Task: estimate the PBEsol on HSE06 geometries result for the model's 2 O atoms bonded to two Si and one Hf in the amorphous SiO2 in a stack of amorphous HfO₂ on an amorphous SiO₂ substrate (remark: atoms' shifts narrowly missed their lab check; one small model of the interface; includes this model's interface dipole).
Answer: ⟨ΔE_B⟩ of O 1s (initial state, zero at the mean line inside the amorphous HfO₂) 1.03 eV, lowest value of the initial-state O 1s core-level shift (CLS) with the mean line inside the a-HfO₂ layer taken as zero 0.95 eV and highest O 1s core-level BE shift excluding final-state effects, referenced to the mean line inside the amorphous HfO₂ 1.10 eV

Task: estimate the r2SCAN result for the 11 O atoms (those within 4 Å of the defect) at an O vacancy (charge +2; the missing O was bonded to 3 In and 1 Zn; nearest metals In at 2.2 Å, In at 2.6 Å, Zn at 2.7 Å, In at 2.7 Å and In at 3.3 Å) in a-InGaZnO (In:Ga:Zn = 2:1:1) (remark: not checked against measurements; a learned potential made the glass; includes a lasting rearrangement of the glass; without the cell's charged background, about 0.2 eV higher per unit of positive charge).
Answer: average initial-state O 1s core-level binding energy shift relative to the same atoms in the defect-free structure 0.26 eV

Q: What does r2SCAN give for the 98 O atoms in a-InGaZnO (In:Ga:Zn = 2:2:1) (defect-free, quenched sample 3) (remark: not checked against measurements; a learned potential made the glass)?
A: The mean initial-state O 1s core-level shift (CLS) of the 5 sites with 3 In and 1 Zn nearest neighbours, relative to the mean binding energy of all O sites is 0.06 eV, the mean initial-state O 1s core-level shift (CLS) of the 14 sites with 1 In and 2 Ga nearest neighbours, relative to the mean binding energy of all O sites is 0.05 eV, the average initial-state O 1s binding energy shift of the 9 atoms coordinated by 1 In, 2 Ga and 1 Zn relative to the overall O average is 0.24 eV and the average initial-state O 1s binding energy shift of the 12 atoms coordinated by 1 In, 1 Ga and 1 Zn relative to the overall O average is -0.13 eV.

Task: estimate the r2SCAN result for the 12 non-hydroxyl O atoms (those within 4 Å of the defect) at interstitial H (charge +1; as a hydroxyl; nearest metals Zn at 2.4 Å, In at 2.5 Å, In at 2.7 Å, Ga at 3.0 Å and In at 3.0 Å) in a-InGaZnO (In:Ga:Zn = 3:1:2) (remark: not checked against measurements; a learned potential made the glass; without the cell's charged background, about 0.2 eV higher per unit of positive charge).
Answer: average initial-state O 1s core-level binding energy shift relative to the same atoms in the defect-free structure 0.09 eV

Q: What does r2SCAN give for the 18 O atoms (those within 4 Å of the defect) at an O vacancy holding one H (charge -1; as H on metal; the missing O was bonded to 1 In and 3 Zn; nearest metals Zn at 1.6 Å, Zn at 1.8 Å, In at 2.0 Å, Zn at 2.2 Å and Zn at 3.1 Å) in amorphous In-Ga-Zn oxide (In:Ga:Zn = 5:1:6) (remark: not checked against measurements; a learned potential made the glass; it may ionize in a larger cell; metals trap two of the electrons, and in HSE06 such forms are almost never as stable as charge +1; without the cell's charged background, about 0.2 eV higher per unit of positive charge)?
A: The average initial-state O 1s core-level binding energy shift relative to the same atoms in the defect-free structure is -0.05 eV.

Task: estimate the r2SCAN result for the 13 O atoms (those within 4 Å of the defect) at an O vacancy holding one H (charge +1; as H on metal; the missing O was bonded to 2 In and 2 Ga; nearest metals Ga at 1.8 Å, In at 2.1 Å, Ga at 2.3 Å, In at 2.5 Å and In at 3.6 Å) in melt-quenched amorphous InGaZnO₄ (quench rate 270 K/ps) (remark: not checked against measurements; a learned potential made the glass; without the cell's charged background, about 0.2 eV higher per unit of positive charge).
Answer: average initial-state O 1s core-level binding energy shift relative to the same atoms in the defect-free structure 0.26 eV

Q: What does PBEsol on HSE06 geometries give for the model's 7 O atoms bonded to three Zn and one Ga in the amorphous InGaZn4O7 in a stack of amorphous HfO₂ on an amorphous InGaZn₄O₇ substrate (remark: atoms' shifts narrowly missed their lab check; one small model of the interface)?
A: The ⟨ΔE_B⟩ of O 1s (initial state, zero at the mean line inside the amorphous InGaZn₄O₇) is 0.12 eV, the lowest value of the initial-state O 1s core-level shift (CLS) with the mean line inside the a-InGaZn₄O₇ layer taken as zero is -0.26 eV and the highest O 1s core-level BE shift excluding final-state effects, referenced to the mean line inside the amorphous InGaZn₄O₇ is 0.30 eV.

Q: What does r2SCAN give for the 11 O atoms (those within 4 Å of the defect) at an O vacancy (charge +2; the missing O was bonded to 1 In and 3 Zn; nearest metals Zn at 1.9 Å, In at 2.6 Å, Zn at 2.7 Å, Zn at 2.7 Å and Zn at 3.1 Å) in amorphous In-Zn-O with In:Zn = 1:3 (remark: not checked against measurements; a learned potential made the glass; without the cell's charged background, about 0.2 eV higher per unit of positive charge)?
A: The average initial-state O 1s core-level binding energy shift relative to the same atoms in the defect-free structure is 0.29 eV.

Task: estimate the r2SCAN result for the 18 O atoms (those within 4 Å of the defect) at an O vacancy holding two H (charge 0; as two H on metals; the missing O was bonded to 2 In and 2 Zn; nearest metals In at 2.1 Å, Zn at 2.2 Å, Zn at 2.3 Å, In at 2.3 Å and Zn at 3.3 Å) in amorphous In-Zn oxide (In:Zn = 2:1) (remark: not checked against measurements; a learned potential made the glass).
Answer: average initial-state O 1s core-level binding energy shift relative to the same atoms in the defect-free structure 0.02 eV

Q: What does r2SCAN give for the 12 O atoms (those within 4 Å of the defect) at an O vacancy holding one H (charge -1; as H on metal; the missing O was bonded to 1 Ga and 2 Zn; nearest metals Zn at 1.8 Å, Zn at 2.1 Å, Zn at 2.7 Å, Zn at 2.7 Å and Ga at 2.9 Å) in amorphous Ga-Zn-O with Ga:Zn = 1:5 (remark: not checked against measurements; a learned potential made the glass; metals trap two of the electrons, and in HSE06 such forms are almost never as stable as charge +1; without the cell's charged background, about 0.2 eV higher per unit of positive charge)?
A: The average initial-state O 1s core-level binding energy shift relative to the same atoms in the defect-free structure is -0.04 eV.

Task: estimate the r2SCAN result for the 21 non-hydroxyl O atoms (those within 4 Å of the defect) at an O vacancy holding two H (charge +2; as one H on metal and a hydroxyl; the missing O was bonded to 3 Ga; nearest metals Ga at 1.8 Å, Ga at 2.4 Å, Ga at 2.8 Å, Ga at 2.9 Å and Ga at 3.1 Å) in a-InGaZnO (In:Ga:Zn = 1:4:1) (remark: not checked against measurements; a learned potential made the glass; without the cell's charged background, about 0.2 eV higher per unit of positive charge).
Answer: average initial-state O 1s core-level binding energy shift relative to the same atoms in the defect-free structure 0.14 eV

Task: estimate the r2SCAN result for the 13 non-hydroxyl O atoms (those within 4 Å of the defect) at interstitial H (charge +1; as a hydroxyl; nearest metals Zn at 2.4 Å, In at 2.5 Å, Ga at 2.5 Å, Ga at 2.5 Å and Zn at 2.6 Å) in amorphous In-Ga-Zn oxide (In:Ga:Zn = 2:1:2) (remark: not checked against measurements; a learned potential made the glass; without the cell's charged background, about 0.2 eV higher per unit of positive charge).
Answer: average initial-state O 1s core-level binding energy shift relative to the same atoms in the defect-free structure 0.05 eV

Q: What does r2SCAN give for the 22 non-hydroxyl O atoms (those within 4 Å of the defect) at an O vacancy holding two H (charge +2; as one H on metal and a hydroxyl; the missing O was bonded to 2 In and 2 Ga; nearest metals Ga at 1.8 Å, Ga at 2.2 Å, In at 2.4 Å, In at 2.5 Å and Zn at 3.5 Å) in a-InGaZnO (In:Ga:Zn = 4:2:3) (remark: not checked against measurements; a learned potential made the glass; without the cell's charged background, about 0.2 eV higher per unit of positive charge)?
A: The average initial-state O 1s core-level binding energy shift relative to the same atoms in the defect-free structure is 0.21 eV.

Q: What does r2SCAN give for the 12 O atoms (those within 4 Å of the defect) at an O vacancy (charge 0; the missing O was bonded to 2 In and 1 Ga; nearest metals Ga at 1.5 Å, In at 1.7 Å, In at 2.7 Å, Ga at 3.1 Å and Ga at 3.2 Å) in amorphous In-Ga-O with In:Ga = 1:1 (remark: not checked against measurements; a learned potential made the glass)?
A: The average initial-state O 1s core-level binding energy shift relative to the same atoms in the defect-free structure is 0.04 eV.

Task: estimate the r2SCAN result for the 11 non-hydroxyl O atoms (those within 4 Å of the defect) at interstitial H (charge +1; as a hydroxyl; nearest metals Zn at 2.2 Å, Ga at 2.5 Å, In at 2.7 Å, In at 2.7 Å and In at 2.7 Å) in a-InGaZnO (In:Ga:Zn = 5:1:3) (remark: not checked against measurements; a learned potential made the glass; the structure isn't a minimum in HSE06; without the cell's charged background, about 0.2 eV higher per unit of positive charge).
Answer: average initial-state O 1s core-level binding energy shift relative to the same atoms in the defect-free structure 0.14 eV

Q: What does PBEsol on HSE06 geometries give for the model's 85 O atoms bonded to two Si in the amorphous SiO2 in a stack of SiO₂/Si(001) interface (remark: atoms' shifts narrowly missed their lab check; one small model of the interface)?
A: The ⟨ΔE_B⟩ of O 1s (initial state, zero at the mean line inside the amorphous SiO₂) is 0.04 eV, the lowest value of the initial-state O 1s core-level shift (CLS) with the mean line inside the a-SiO₂ layer taken as zero is -0.18 eV and the highest O 1s core-level BE shift excluding final-state effects, referenced to the mean line inside the amorphous SiO₂ is 0.39 eV.